rev-vdW-DF2 predicts that an ordered monolayer of the phosphonic acid C12H11O3P (R-PO(OH)2 → RPO3H* + H*, R = biphenyl-4-yl, H* on a surface anion) on bare α-Al₂O₃(0001) slab (surface density 3.41 molecules per nm², 2 in each cell) (remark: this kind of calculation missed its lab check; such tilts were far too large; protons moved, so the layer isn't quite the equation's product; includes a rearrangement of the surface) has a mean θ_tilt (tail axis to surface normal) of 34 degrees.